First-principles data

| Formula | Case | Method | Remark | Energy of the highest point on the proposed path relative to the reactants adsorbed separately [eV] |
|---|---|---|---|---|
| reaction H2O* + I* → HI* + OH* on Si-terminated CoSi2(111) | - | RPBE//rev-vdW-DF2 | no saddle, and the path may rise further; the top lies below the separated reactants or products | 0.62 |
| reaction TiI* + H* → Ti* + HI* on Al-terminated γ-TiAl(110) | - | RPBE//rev-vdW-DF2 | no saddle was found on the path; the top lies below the separated reactants or products | 2.42 |
| MoO2Br2* + H* → MoO2Br* + HBr* on Mo(110) predosed to 5.3 H per nm² | 1.12 nm² surface supercell | optB88-vdW//rev-vdW-DF2 | the same calculation in rev-vdW-DF2 missed its lab check on clean surfaces' barriers; it may split as it lands; no saddle, and the path may rise further | 2.50 |
| ZnCl + H → Zn + HCl (all species adsorbed on Ir(111)) | - | RPBE//rev-vdW-DF2 | no saddle was found on the path; the top lies below the separated reactants or products | 1.44 |
| the reaction H2O* + O* → 2 OH* on Al-terminated RuAl(100) | - | rev-vdW-DF2 | this method missed its lab check; no saddle, as the path falls straight to the products | 0.00 |
| reaction Ru(EtCp)2* + O* → Ru(cyclo[C(CHCH3)CHCHCHCH])(EtCp)* + OH* on Ru(0001) precovered with 5.0 O per nm² | 1.59 nm² surface supercell | rev-vdW-DF2 | this method missed its lab check on clean surfaces' barriers; no saddle, and the path may rise further | 1.39 |
| conversion of adsorbed BH3 and adsorbed chlorine into adsorbed BH2 and adsorbed HCl on Rh(211) | - | r2SCAN+rVV10//rev-vdW-DF2 | the same calculation in rev-vdW-DF2 missed its lab check; probably too high; no saddle, and the path may rise further; the slab's lower magnetic state isn't used; a reactant or product has no intact minimum | 1.83 |
| elementary step H2O* + Cl* → HCl* + OH* on Al/Ir-terminated IrAl(110) | - | rev-vdW-DF2 | this method missed its lab check; no saddle, and the path may rise further | 0.87 |
| the reaction Al(CH3CH(CH2)CH3)3* + RhF6* → Al(CH3CH(CH2)CH3)3F* + RhF5* on Al/Rh-terminated RhAl(110) | - | RPBE//rev-vdW-DF2 | no saddle, as the path falls straight to the products; further bonds break past the saddle; the top lies below the separated reactants or products | -1.32 |
| reaction ScCp2Cl* + H* → ScCp2* + HCl* on Al/Sc-terminated Al3Sc(111) | - | rev-vdW-DF2 | this method missed its lab check; probably too high; no saddle, and the path may rise further | 2.01 |